Simulation summary

tetragonal Ba5Ho8Mn4O21 (I4/m, no. 87)
functional: r²SCAN+U
mass density: 7.80 g/cm3
energy above the convex hull of competing phases: -6 meV atom⁻¹

orthorhombic Y4SiN4 (Cmcm, no. 63)
functional: r2SCAN
mass density: 5.47 g/cm3
energy above the convex hull of competing phases: 123 meV atom⁻¹
E_coh: 6.11 eV atom⁻¹
electronic density of states at the Fermi level N(EF): 0.16 per eV per atom